First-principles data

With DFT (PBEsol), we obtain for ordered ScIn0.5Ga0.5O3 (space group R-3) (R-3 chemical order, 0% hetero-pairs) a calculated density of 5.389 g/cc, an average distance from each atom to its closest neighbor of 2.016 angstrom, a lattice parameter along the a axis of 5.292 angstrom and a cell length c of 28.23 angstrom.
Calculations on tin carbide (Sn5C3) (space group Pmm2) with DFT (PBEsol) yield a calculated density of 6.758 g/cc, an average distance from each atom to its closest neighbor of 2.278 angstrom, a lattice parameter along the a axis of 3.566 angstrom, a length of lattice vector b of 8.047 angstrom, a cell length c of 5.391 angstrom and an average distance from the Sn site to its first coordination shell of 2.366 angstrom.
Calculations on PdSi (space group Pmmn) with DFT (PBE) yield a calculated density of 7.723 g/cc, an average distance from each atom to its closest neighbor of 2.514 angstrom, a lattice parameter along the a axis of 2.947 angstrom, a length of lattice vector b of 4.587 angstrom, a cell length c of 4.278 angstrom and an average Pd-site bond length (7 nearest neighbors) of 2.626 angstrom. Experimentally, PdSi (MnP type, Pnma) has a density of 7.693 g/cm³ (X-ray density).
With PBE+D3(BJ), we obtain for cadmium lead oxide (CdPbO2) (space group P21/m) a calculated density of 7.681 g/cc, an average distance from each atom to its closest neighbor of 2.229 angstrom, a lattice parameter along the a axis of 5.424 angstrom, a length of lattice vector b of 3.955 angstrom, a cell length c of 7.119 angstrom and a lattice angle β of the conventional cell of 95.36 deg.
Calculations on PdCo3GeSi3 (space group Pm) with DFT (PBEsol) yield a calculated density of 7.325 g/cc, an average distance from each atom to its closest neighbor of 2.289 angstrom, a lattice parameter along the a axis of 5.276 angstrom, a length of lattice vector b of 3.163 angstrom, a cell length c of 5.980 angstrom and a lattice angle β of the conventional cell of 90.52 deg.
With DFT (PBEsol), we obtain for yttrium iron aluminum antimonide (Y2Fe2AlSb) (space group Amm2) a calculated density of 6.291 g/cc, an average distance from each atom to its closest neighbor of 2.649 angstrom, a lattice parameter along the a axis of 5.562 angstrom, a length of lattice vector b of 3.914 angstrom, a cell length c of 10.63 angstrom and an average Fe-site bond length (5 nearest neighbors) of 2.529 angstrom.
Calculations on MnGaSe2Cl (space group P2/m) with DFT (PBEsol) (remark: not the ground state) yield a calculated density of 4.788 g/cc, an average distance from each atom to its closest neighbor of 2.523 angstrom, a lattice parameter along the a axis of 3.884 angstrom, a length of lattice vector b of 3.593 angstrom, a cell length c of 8.021 angstrom and a lattice angle β of the conventional cell of 99.81 deg.
Calculations on Ge5HfN8 (space group F-43m) with DFT (PBE) yield a calculated density of 7.107 g/cc, an average distance from each atom to its closest neighbor of 1.989 angstrom, a lattice parameter along the a axis of 8.485 angstrom and an average Hf-site bond length (4 nearest neighbors) of 2.030 angstrom.
Calculations on HoAuSn intermetallic (space group F-43m) (+3% equibiaxial strain in (001)) with DFT (PBEsol) yield a calculated density of 10.40 g/cc, an average distance from each atom to its closest neighbor of 2.923 angstrom, a shortest bond length from Sn to its first coordination sphere of 2.923 angstrom, a first-shell Sn bond distance (max.) of 2.923 angstrom and an out-of-plane strain normal to (001) of -2.502 %.
Calculations on CsCl-type MgSc (+0.8% uniaxial deformation along [110]) with r2SCAN meta-GGA yield a calculated density of 2.461 g/cc, an average distance from each atom to its closest neighbor of 3.114 angstrom, a shortest bond length from Sc to its first coordination sphere of 3.114 angstrom, a first-shell Sc bond distance (max.) of 3.125 angstrom and an average transverse strain of -0.198 %.
Calculations on Mg2CuZnO4 (space group R3m) with DFT (PBE) yield a calculated density of 5.116 g/cc, an average distance from each atom to its closest neighbor of 2.130 angstrom, a lattice parameter along the a axis of 3.029 angstrom, a cell length c of 29.60 angstrom and an average Cu-site bond length (6 nearest neighbors) of 2.153 angstrom.
With DFT (PBEsol), we obtain for ScAlN2 (space group R3m) a calculated density of 3.359 g/cc, an average distance from each atom to its closest neighbor of 1.948 angstrom, a lattice parameter along the a axis of 3.250 angstrom, a cell length c of 16.20 angstrom and an average Sc-site bond length (4 nearest neighbors) of 2.058 angstrom.
Calculations on Pb2SbAsTe5 (space group P3m1) with rev-vdW-DF2 yield a calculated density of 7.191 g/cc, an average distance from each atom to its closest neighbor of 3.086 angstrom, a lattice parameter along the a axis of 4.369 angstrom, a cell length c of 17.45 angstrom and an average Pb-site bond length (6 nearest neighbors) of 3.224 angstrom.
With DFT (PBEsol), we obtain for V6PbGe (space group P-6m2) a calculated density of 8.427 g/cc, an average distance from each atom to its closest neighbor of 2.591 angstrom, a lattice parameter along the a axis of 5.498 angstrom, a cell length c of 4.408 angstrom and an average Pb-site bond length (12 nearest neighbors) of 2.790 angstrom.
With PBE+D3(BJ), we obtain for FeZnAsCl (space group Cm) a calculated density of 4.318 g/cc, an average distance from each atom to its closest neighbor of 2.379 angstrom, a lattice parameter along the a axis of 14.53 angstrom, a length of lattice vector b of 4.037 angstrom, a cell length c of 6.905 angstrom and a lattice angle β of the conventional cell of 118.4 deg.
With DFT-LDA, we obtain for Ta2O5 (space group I4/mmm) a calculated density of 5.749 g/cc, an average distance from each atom to its closest neighbor of 1.886 angstrom, a lattice parameter along the a axis of 5.185 angstrom, a cell length c of 9.495 angstrom and a shortest interatomic distance involving Ta of 1.865 angstrom. As measured, Ta2O5 (orthorhombic) has a density of 8.02 g/cm³ (theoretical density).
Calculations on Cd3Zn (space group Pm-3m) with DFT (PBE) yield a calculated density of 7.948 g/cc, an average distance from each atom to its closest neighbor of 3.098 angstrom, a lattice parameter along the a axis of 4.382 angstrom and an average Cd-site bond length (12 nearest neighbors) of 3.098 angstrom.
Calculations on Ga2B3P5 (space group Imm2) with DFT (PBEsol) yield a calculated density of 3.729 g/cc, an average distance from each atom to its closest neighbor of 2.051 angstrom, a lattice parameter along the a axis of 3.415 angstrom, a length of lattice vector b of 17.15 angstrom, a cell length c of 4.970 angstrom and an average B-site bond length (4 nearest neighbors) of 2.013 angstrom.
With DFT (PBEsol), we obtain for lead zinc selenide (PbZn4Se5) (space group R3m) a calculated density of 5.755 g/cc, an average distance from each atom to its closest neighbor of 2.488 angstrom, a lattice parameter along the a axis of 4.029 angstrom, a cell length c of 53.19 angstrom and an average Pb-site bond length (4 nearest neighbors) of 2.912 angstrom.
With DFT (PBE), we obtain for CaSrCrBiSe6 (space group F-43m) a calculated density of 5.029 g/cc, an average distance from each atom to its closest neighbor of 2.729 angstrom, a lattice parameter along the a axis of 10.44 angstrom and an average Ca-site bond length (12 nearest neighbors) of 3.696 angstrom.
With DFT (PBEsol), we obtain for strontium magnesium chromium oxide (Sr4MgCr3O10) (space group I-4m2) a calculated density of 5.069 g/cc, an average distance from each atom to its closest neighbor of 2.070 angstrom, a lattice parameter along the a axis of 3.761 angstrom, a cell length c of 32.00 angstrom and an average distance from the Cr site to its first coordination shell of 1.901 angstrom.
Calculations on RuVO4 (space group P-421m) with DFT (PBE) yield a calculated density of 5.848 g/cc, an average distance from each atom to its closest neighbor of 1.919 angstrom, a lattice parameter along the a axis of 4.662 angstrom, a cell length c of 5.644 angstrom and an average Ru-site bond length (6 nearest neighbors) of 2.004 angstrom.
With DFT (PBEsol), we obtain for aluminum gallium nitride (AlGa2N3) (space group Cm) a calculated density of 5.214 g/cc, an average distance from each atom to its closest neighbor of 1.916 angstrom, a lattice parameter along the a axis of 11.62 angstrom, a length of lattice vector b of 3.158 angstrom, a cell length c of 7.494 angstrom and a lattice angle β of the conventional cell of 105.1 deg.
With DFT (PBEsol), we obtain for pyrite-type CdSe2 (space group Pa-3) (-1% equibiaxial strain in (001)) a calculated density of 6.263 g/cc, an average distance from each atom to its closest neighbor of 2.509 angstrom, a shortest bond length from Se to its first coordination sphere of 2.378 angstrom, a first-shell Se bond distance (max.) of 2.378 angstrom and an out-of-plane strain normal to (001) of 1.184 %.
With r2SCAN meta-GGA, we obtain for indium gallium aluminum antimonide (InGa4AlSb6) (space group P3m1) a calculated density of 5.307 g/cc, an average distance from each atom to its closest neighbor of 2.678 angstrom, a lattice parameter along the a axis of 4.377 angstrom, a cell length c of 21.71 angstrom and an average Sb-site bond length (4 nearest neighbors) of 2.692 angstrom.
Calculations on ordered PdGe0.5Si0.5 (space group P21) with DFT-LDA yield a calculated density of 8.884 g/cc, an average distance from each atom to its closest neighbor of 2.464 angstrom, a lattice parameter along the a axis of 4.936 angstrom, a length of lattice vector b of 4.673 angstrom, a cell length c of 5.119 angstrom and a lattice angle β of the conventional cell of 96.89 deg.
Calculations on hafnium tin oxide (HfSnO4) (space group P-3m1) with PBE+D3(BJ) yield a calculated density of 7.215 g/cc, an average distance from each atom to its closest neighbor of 2.110 angstrom, a lattice parameter along the a axis of 3.227 angstrom, a cell length c of 9.218 angstrom and an average O-site bond length (3 nearest neighbors) of 2.110 angstrom.
Calculations on cobalt ruthenium silicide (Co2RuSi6) (space group P-3m1) with DFT (PBEsol) yield a calculated density of 5.406 g/cc, an average distance from each atom to its closest neighbor of 2.288 angstrom, a lattice parameter along the a axis of 3.775 angstrom, a cell length c of 9.646 angstrom and an average Ru-site bond length (8 nearest neighbors) of 2.447 angstrom.
Calculations on lead bismuth tin oxide (PbBi2SnO6) (space group P4/mmm) with DFT (PBE) yield a calculated density of 8.401 g/cc, an average distance from each atom to its closest neighbor of 2.359 angstrom, a lattice parameter along the a axis of 4.362 angstrom, a cell length c of 8.724 angstrom and an average Bi-site bond length (6 nearest neighbors) of 2.181 angstrom.
Calculations on Pd4S5F3 (space group Imm2) (at 9 GPa) with DFT (PBE) yield a calculated density of 5.674 g/cc, an average distance from each atom to its closest neighbor of 2.187 angstrom, a shortest bond length from S to its first coordination sphere of 2.250 angstrom, a first-shell S bond distance (max.) of 2.904 angstrom and a relative volume variation of -21.56 %.
Calculations on ZrSi5N8 (space group Pm) with DFT-LDA yield a calculated density of 3.607 g/cc, an average distance from each atom to its closest neighbor of 1.745 angstrom, a lattice parameter along the a axis of 7.732 angstrom, a length of lattice vector b of 2.972 angstrom, a cell length c of 7.777 angstrom and a lattice angle β of the conventional cell of 117.7 deg.
Calculations on MgCu2O3 (space group Cmc21) with DFT (PBEsol) yield a calculated density of 4.818 g/cc, an average distance from each atom to its closest neighbor of 1.938 angstrom, a lattice parameter along the a axis of 9.467 angstrom, a length of lattice vector b of 5.509 angstrom, a cell length c of 5.271 angstrom and an average Cu-site bond length (4 nearest neighbors) of 1.942 angstrom.